First-principles data

Formula  Symmetry  System  Functional  Remark  Electron effective mass [m0]
Sn2Ge2SSe3  Pm, no. 6  -  rev-vdW-DF2  -  0.22
PbSbAsO6  P312  -  AM05  -  0.37
Au4BrCl3  Imm2, no. 44  -  PBE+D3(BJ)  -  0.19
LaBr2Cl  Pm, no. 6  -  PBE  doubtful  6.15
CsRbNi2Cl6  P-6m2, no. 187  -  PBE  doubtful  3.53
MgCd2ZnS4  Amm2, no. 38  -  PBEsol  -  0.18
RuSeTe  Pmn2_1, no. 31  -  rSCAN  -  0.78
Mg2SnBr6  C2/m, no. 12  -  r²SCAN+D3(BJ)  -  1.17
CsRbLiInCl6  R3m  -  r2SCAN  -  0.82
AlIn2P2As  Cm  -  PBE+D3  -  0.07
In2SeS  P3m1, no. 156  ultrathin sheet, layer count 1  PBE+D3(BJ)  -  0.22
In4GaAlN6  Cm  -  r2SCAN  -  0.11
Si3Ge3N8  C2, no. 5  -  PBE+D3(BJ)  -  0.38
HfSn2S2Se4  Cm, no. 8  -  PBE+rVV10L  -  1.17
CdZnCl2Br2  Cm, no. 8  -  PBE+D3(BJ)  -  0.32
gallium(II) sulfide  P6_3mc, no. 186  ultrathin sheet, thickness of 2 layers  PBE+D3(BJ)  -  0.49
1T-tin diselenide  P-3m1, no. 164  ultrathin sheet, layer count 1  LDA  -  0.32
MgCd4HgSeS5  Cm, no. 8  -  r2SCAN  -  0.15
orthorhombic germanium selenide  -  ultrathin sheet, layer count 1  LDA  -  0.20
β-gallium selenide  -  ultrathin sheet, layer count 1  r²SCAN+D3(BJ)  -  0.17
Hf2SnS6  C2/m, no. 12  -  r2SCAN  -  0.60
In2GaAl2As5  R3m, no. 160  -  PBE+D3(BJ)  -  0.05
CsK3I2Br2  I4/mmm, no. 139  -  MS2  -  0.41
Al2InP2As  Cm, no. 8  -  PBE  doubtful  0.35
Nb2SeS3Br4  Cm, no. 8  ultrathin sheet, layer count 1  r²SCAN+D3(BJ)  -  0.88
SrCa2F6  I4/mmm, no. 139  -  PBE+D3(BJ)  -  0.58
Hf4S3Se5  Cm, no. 8  ultrathin sheet, thickness of 2 layers  optB88-vdW  doubtful  0.37
Li4Zn4AsP3  P-43m, no. 215  -  PBE  -  0.25
tin dioxide  P6_3mc, no. 186  ultrathin sheet, thickness of 3 layers  rev-vdW-DF2  -  0.28
MgPbSeTe  R3m  -  PBE  -  0.23
bismuth tellurochloride  P6_3mc, no. 186  ultrathin sheet, layer count 1  PBE+D3(BJ)  -  0.15
CdSnSi2O7  C2, no. 5  -  r2SCAN  -  0.37